Simulation summary

formula	space group	theory	mean Bader charge on nickel atoms [e]	mean Bader charge on tin atoms [e]	mean Bader charge on phosphorus atoms [e]
NiSnP	P21/c	DFT (r2SCAN)	-0.17	0.66	-0.49